First-principles data

Compound	Symmetry	Method	c44 [GPa]	Poisson's ratio (Voigt–Reuss–Hill average)	Longitudinal wave velocity of the polycrystalline aggregate [km/s]	Shear sound speed (polycrystalline) [km/s]	θD from the mean sound velocity [K]
Pd7Cu4Ga	P-3m1	PET-OMAD-S (machine-learned potential)	34.79	0.408	4.454	1.754	248.9